Computed values

## the gas-phase reaction Mo(MeCp)(CO)(NO) + Si(NH2)4 → MoH(NHSi(NH2)3)(MeCp)(CO)(NO), second reactant: a molecular model of an amino group; surface modeled: silicon nitride
PBE0-D3(BJ)//ωB97X-D3(BJ) results
remark: not checked against measurements
activation enthalpy at 298 K (from separated reactants, singlet path): -18.6 kJ/mol

## the gas-phase dissociative ionization e⁻ + CuCp(N2) → Cu(N2)⁺ + Cp + 2 e⁻
r2SCAN-D4//ωB97X-D3(BJ) results
remark: not checked against measurements
thermochemical threshold energy at 0 K: 10.74 eV

## free-standing 2H-WS₂ monolayer with an adsorbed Ni atom
dielectric-dependent range-separated hybrid r2SCAN results
remark: such values missed their lab check
transition level above valence band (+1/0): 0.63 eV
transition level below conduction band (+1/0): 2.29 eV
transition level relative to the vacuum level (+1/0): -5.80 eV

## the reaction H2* + Cl* → HCl* + H* on Ni-terminated δ-Ni2Si(100) (axes b < a < c)
optB88-vdW//rev-vdW-DF2 results
remark: the same calculation in rev-vdW-DF2 missed its lab check; only an estimate, as no saddle converged
activation barrier from the separately adsorbed reactants: 1.16 eV

## nitrogen substituting for oxygen in amorphous gallium zinc oxide with Ga:Zn = 1:2, at an O site originally bonded to Ga at 1.85 Å, Zn at 1.97 Å, Zn at 2.02 Å, Zn at 2.12 Å
HSE results
remark: a learned potential made the glass; not checked against measurements, and a related check on crystals missed; one site in one model
reaction energy of filling the O vacancy (negative if favourable) (from ½N2, charge 0 when empty and -1 when filled, Fermi level at the conduction band minimum): 0.37 eV
reaction energy of filling the O vacancy (negative if favourable) (from ½N2, charge +2 when empty and -1 when filled, Fermi level at the conduction band minimum): -0.26 eV

## wz-AlN with a cation-site B concentration of 16.7%, (0001) film at +2% biaxial strain, one quasi-random Al40B8N48 cell
r2SCAN+rVV10 results
density: 3.239 g/cm³
effective polar phonon frequency (perpendicular to c): 565 cm-1
effective polar phonon frequency (along c): 603 cm-1

## single gas-phase pair of neutral He and Rb atoms, lowest electronic state found, relative to the separate atoms
scalar-relativistic Hartree-Fock results
remark: not checked against measurements
interaction energy (0.3 Å apart): 659.0 eV
interaction energy (0.35 Å apart): 477.1 eV
interaction energy (0.4 Å apart): 356.4 eV
interaction energy (0.45 Å apart): 269.9 eV
interaction energy (0.5 Å apart): 205.9 eV
interaction energy (0.6 Å apart): 123.4 eV

## C hopping along the Rh/TiN coincidence interface (Rh(111) ∥ TiN(111), Ti-terminated), matched at 16:13 surface cells, rotated by 13.9°, TiN strained by -0.4% and -0.4%
r²SCAN results
remark: this method missed its lab check; an idealized interface; metastable, as the host can rebuild around the defect
activation energy including any defect formation (along [-101]): 2.15 eV
activation energy including any defect formation (along [1-21]): 2.15 eV
activation energy in the easiest direction minus the bulk's: 0.54 eV
activation energy in the easiest direction minus the bulk's, plus the segregation energy: -0.25 eV

## monoclinic HfO₂, Ru_{Hf} defect, net spin 3 μB at charge +1 and 2 μB at charge 0
HSE06 + one-dimensional multiphonon theory results
remark: the host also self-traps holes; depends on where the coupling is taken; such values missed their lab check badly, and real capture can be far faster
direct multiphonon capture cross-section at 300 K (hole capture at charge 0): 2.2e-19 cm²
direct multiphonon capture cross-section at 150 K (hole capture at charge 0): 1.2e-19 cm²
direct multiphonon capture cross-section at 450 K (hole capture at charge 0): 5.3e-19 cm²
direct multiphonon capture coefficient at 300 K (hole capture at charge 0): 1.4e-12 cm³/s
activation energy of the capture cross-section near 300 K (hole capture at charge 0): 0.05 eV

## α-quartz SiO₂, Auᵢ defect, in the lowest form on its migration path
HSE results
remark: a rival form or path lies close; not checked against measurements
lowest principal value of the elastic dipole (positive if it expands the crystal) (charge +1, Fermi level at the valence band top): 2.8 eV
middle principal value of the elastic dipole (positive if it expands the crystal) (charge +1, Fermi level at the valence band top): 3.5 eV
highest principal value of the elastic dipole (positive if it expands the crystal) (charge +1, Fermi level at the valence band top): 6.6 eV

## amorphous 2:1:1 indium-gallium-zinc oxide, In atom (neighbours O at 2.08, 2.17, 2.23 and 2.24 Å; H at 1.87 Å; nearest metal Zn at 3.32 Å; 1.87 Å from the defect) at an O vacancy holding one H (charge +1; as H on metal; the missing O was bonded to 2 In and 1 Ga; nearest metals In at 2.1 Å, In at 2.4 Å, Zn at 2.6 Å, Ga at 2.7 Å and Zn at 3.1 Å)
r2SCAN ΔSCF results
remark: not checked against measurements; a learned potential made the glass; without the cell's charged background, about 0.2 eV higher per unit of positive charge
core-level In 3d binding-energy shift (relative to its element's mean in the defect-free film): 0.35 eV

## amorphous Si4O5N2, one Ar atom, at one cell's bottleneck, in a ring of 8 Si, 4 N and 4 O atoms, centred 1.83 Å from the nearest atom of the undisturbed glass, closest contact Ar to O 2.45 Å
PBE0-D3(BJ) on r2SCAN+rVV10 geometries results
remark: not checked against measurements; a learned potential made the glass
barrier to permeation (highest point of the easiest path through the glass, relative to the free gas): 2.95 eV
barrier to diffusion (highest point of the easiest path through the glass, relative to the lowest site): 2.91 eV

## Ga dangling bond (back-bonds to two As and one O) near Al₂O₃ on In₀.₅Ga₀.₅As(001) with a cation-terminated surface, 0.5 Å into the In0.5Ga0.5As from interface 2, the lower cation-terminated (001) face of In0.5Ga0.5As against Al2O3, total charge 0, reaction: Ga-H + H′2 → Ga-H′ + HH′
RPBE + transition-state theory with a kT/h prefactor results
remark: one path at one site in one model; the reactants have a lower arrangement; not checked against measurements
log10 of the zero-point-corrected forward rate per second (at 125 °C): 8.2
log10 of the zero-point-corrected forward rate per second (at 400 °C): 10.4

## the reaction AlHI* → AlH* + I* on Al/Ir-terminated IrAl(110)
rev-vdW-DF2 results
remark: this method missed its lab check; a bond is so stretched that an adsorbate may be little more than its pieces; the barrier may be far too high, as the path may not begin at the reactant's lowest pose; DFT didn't follow the whole path; the saddle is mainly another motion than the bond's breaking
activation barrier from the adsorbed reactant: 0.78 eV

## isolated nickel adatom on the (111) surface of copper subjected to 1.5% tensile biaxial strain
r2SCAN+rVV10 results
remark: this method missed its lab check on metal adatoms
adsorption energy from the free atom (negative if bound): -3.142 eV

## rutile SnO₂, Ba_{Sn} defect
DD-RSH-CAM results
distance from the Ba atom to its nearest neighbour, O (charge +2): 2.28 Å
displacement of the Ba atom from the lattice site (charge +2): 0.65 Å
distance from the Ba atom to its nearest neighbour, O (charge 0): 2.37 Å
displacement of the Ba atom from the lattice site (charge 0): 0.37 Å
distance from the Ba atom to its nearest neighbour, O (charge -1): 2.36 Å
displacement of the Ba atom from the lattice site (charge -1): 0.39 Å

## polar orthorhombic (Pca21) ZrO₂ with Sc on 12.5% of the cation sites and compensating vacancies on 3.12% of the O sites, stress-free, one quasi-random Zr28Sc4O62 cell, lowest unconstrained path found for polarization reversal in 32 formula units
HSE06 on r2SCAN+rVV10 geometries results
remark: the polar phase is strongly distorted
theoretical band gap (at the transition state): 5.35 eV

## reaction Zr(cyclo[CCHCHCHCH])(N(CH3)2)3* → Zr(N(CH3)2)3* + cyclo[CCHCHCHCH]* on Si-terminated ZrSi2(021) (axes c < a < b)
rev-vdW-DF2 results
remark: this method missed its lab check
activation barrier from the adsorbed reactant: 1.22 eV

## bare TiN(100), ordered monolayer of the carboxylic acid C13H10O2 (R-COOH → RCOO* + ½ H2, R = biphenyl-4-yl), 3.2 molecules per nm², 2 per cell
rev-vdW-DF2 results
remark: this kind of calculation missed its lab check
monolayer thickness (from the uncoated surface's top atom to the molecules', not counting H): 8.7 Å

## 4H-SiC (space group P6₃mc, No. 186), Hᵢ defect, net spin 0 μB at charge +1 and 1 μB at charge 0
HSE results
remark: one charge is never the lowest (negative U); such values missed their lab check
relaxation energy (charge +1, from the geometry of charge 0): 2.56 eV

## W2C (space group P-31m), Co migration by the vacancy mechanism, on W's site, paired with a vacancy of W
RPBE on r2SCAN geometries results
remark: the same calculation in r2SCAN missed its lab check; a lower path may be missing
activation energy of diffusion at a fixed vacancy concentration: 2.42 eV

## individual N₂ molecule on an unsupported, one-atom-thick h-BN membrane perforated by removing one six-atom ring, with each of the 6 rim atoms bonded to one hydrogen atom, in its physisorption well
HSE06-D3(BJ) on r2SCAN+rVV10 geometries results
theoretical gap between the filled and empty levels at Γ (in a periodic sheet of 72 atoms): 5.42 eV

## single gas-phase pair of neutral Se and Te atoms, lowest electronic state found, positive if the Te end is positive
scalar-relativistic r2SCAN results
dipole moment (0.3 Å apart): -4.19 D
dipole moment (0.35 Å apart): -0.15 D
dipole moment (0.4 Å apart): 0.61 D
dipole moment (0.45 Å apart): -2.58 D
dipole moment (0.5 Å apart): -0.26 D
dipole moment (0.6 Å apart): -0.67 D

## a-Si₃N₄ with 4.3 NH₂/nm² and 4.3 NH/nm², reaction N-H* + HfCl4 → N-HfCl3* + HCl at a full inhibitor layer of pivalic acid (bound by tBuCOOH + NH2* → C5H9O2* + NH3; 3.4 per nm²), less one molecule per cell,, 1.16 nm² cell, gas at 10 Pa
transition-state theory on r2SCAN+rVV10 results
remark: not checked against measurements; from a constrained structure, not a true saddle; its edge-sharing tetrahedra may be unusually reactive; one patch of a glass that a learned potential made; the slab has a lower form; the true top may be higher; with estimated vibrations
log10 of the net rate per site in s⁻¹, ignoring competing reactions (150 °C): -9.2
log10 of the net rate per site in s⁻¹, ignoring competing reactions (250 °C): -6.3
log10 of the net rate per site in s⁻¹, ignoring competing reactions (350 °C): -5.5